DFT results

## manganese aluminum [P4/nmm, no. 129], (001) slab
GGA-PBE results
work function: 3.32 eV

## RaNiSi [P4/nmm], (001) surface, no spin
r²SCAN results
work function: 2.51 eV

## SrGa$_4$ [I4/mmm, no. 139], (112) slab
r²SCAN results
work function: 3.76 eV

## NaW$_4$P$_5$ [P6$_3$/mmc, no. 194], (0001) slab
GGA-PBE results
work function: 1.81 eV

## LaHfTa$_5$Mo$_3$ [Cmcm, no. 63], (010) slab
r²SCAN results
work function: 2.97 eV

## LiNb$_2$Se$_4$ [Pnnm, no. 58], (100) slab
r²SCAN results
work function: 3.51 eV

## BaRh$_2$B$_2$H [I4/mmm, no. 139], (001) slab
r²SCAN results
work function: 1.88 eV

## CaAlSi [P6$_3$/mmc, no. 194], (10$\bar{1}$2) slab
r²SCAN results
work function: 3.81 eV

## CaPd2In [Fm-3m], (110) surface
GGA-PBE results
work function: 3.37 eV

## Li2Nb8Rh7Pt2 [I4/mmm], (001) surface
r²SCAN+rVV10 results
work function: 3.03 eV

## MgAu$_9$ [P2/m, no. 10], (11$\bar{2}$) slab
r²SCAN results
work function: 4.91 eV

## beta-PdZn [P4/mmm, no. 123], (110) slab
r²SCAN results
work function: 4.40 eV

## LuIrBi [F$\bar{4}$3m, no. 216], (110) slab
r²SCAN+rVV10 results
work function: 3.97 eV

## BaAu$_2$Ge$_2$ [I4/mmm, no. 139], (112) slab
GGA-PBE results
work function: 3.66 eV

## La3ThN4 [R-3m], (01-18) surface
GGA-PBE results
work function: 1.62 eV

## Mo$_5$N$_6$ [P6$_3$/mcm, no. 193], (11$\bar{2}$0) slab
r²SCAN results
work function: 3.95 eV